DFT results

At the HSE06 hybrid DFT level, CaZrGeO5 (P-1) shows an energy of formation of -2.84 eV/atom.
At the AFQMC on cohesion (with the RPA's size correction) level, Ge1 Se1 (No. 63) shows a cohesive energy by AFQMC of 3.404 eV per atom and a share of the cohesive energy that comes from correlation of 62 %. When Ge1 Se1 (Pnma) is measured, the cohesive energy is 3.33 eV per atom (heats of formation).
According to HSE06 hybrid DFT, ordered Ba0.75Sr0.25I2 (No. 6) has a theoretical band gap of 4.27 eV.
According to r2SCAN meta-GGA, a (101)-oriented ordered ZnGeAs0.5P1.5 surface (No. 5) has a surface energy of 0.88 J/m2.
At the r2SCAN meta-GGA level, a (01-12)-oriented Bi2 Ca3 Hg1 surface (No. 164) shows a surface energy of 0.48 J/m2.
At the r2SCAN meta-GGA level, Sc1 Se5 (No. 63) shows an energy of formation of -0.69 eV/atom.
According to r2SCAN+DMFT at 600 K, paramagnetic, NbMoO4 (Cmmm) (double counting: following, kelvin: 600) has a paramagnet's largest lasting local moment along one axis by DMFT of 2.64 μB.
According to r2SCAN meta-GGA, a (111)-oriented Rh7 Si4 Tb3 surface (No. 12) has a surface energy of 1.77 J/m2.
According to HSE06+D3, As4 Cd1 Ga4 S1 (No. 160) has a net moment of 0.00 μB/atom.
At the r2SCAN+U level, Ca3 O7 V2 (No. 4) shows a volume of 11.5 Å³/atom.
According to HSE06 hybrid DFT, Cu1 In1 S4 Si1 (No. 82) has a theoretical band gap of 2.72 eV.
According to derived from r2SCAN and from the RPA on formation and cohesion (on r2SCAN's orbitals), TiV2 (I4/mmm) has a disagreement between the RPA's formation energy and the functional's of 0.207 eV per atom.
According to a test of r2SCAN's magnetic order (no splitting calculated), Gd5 O12 Y3 (No. 24) (remark: not an altermagnet) has a mean altermagnetic splitting in HSE06 of 0.000 eV.
At the HSE06 hybrid DFT level, Ag3 Cl6 Mn1 (No. 14) (remark: the magnetic order is undecided) shows a largest atomic moment of 3.75 μB, a magnetisation of 0.19 T and a lead of parallel spins over the best other order of 0.0 meV per magnetic atom.
According to AFQMC on cohesion (against r2SCAN), Al1 Cu1 Te4 Zn2 (No. 121) has a correction by AFQMC to the cohesive energy of 0.02 eV per atom.
At the r2SCAN meta-GGA level, Ce1 Ni1 Sb1 (No. 216) shows a relative energy of the ZrBeSi-type form of 10 meV per atom.
At the r2SCAN meta-GGA level, Mg1 Mn6 P4 (No. 187) shows a bulk modulus of 117 GPa.
At the r2SCAN meta-GGA level, W4MoO12 (I4/mmm) shows a volume of 12.2 Å³/atom.
At the r2SCAN meta-GGA level, the (0001) surface of YCuPb (P63mc) shows a surface energy of 1.36 J/m2.
According to r2SCAN meta-GGA, a (100)-oriented Ni1 Sc2 Si1 surface (No. 11) (no spin) has a surface energy of 1.13 J/m2.
At the r2SCAN+rVV10 level, a (0001)-oriented Bi10 Se3 surface (No. 166) shows a surface energy of 0.26 J/m2.
According to the RPA on formation and cohesion (on r2SCAN's orbitals), N3 Y2 Zr1 (No. 164) (remark: from hcp Zr) has a formation energy by the RPA of -1.90 eV per atom.
At the r2SCAN+rVV10 level, a (010)-oriented ordered Mg0.25Cd0.75Te surface (No. 38) shows a surface energy of 0.47 J/m2.
According to r2SCAN+rVV10, a (023)-oriented Al1 S2 Sm4 surface (No. 63) has a work function of 3.14 eV.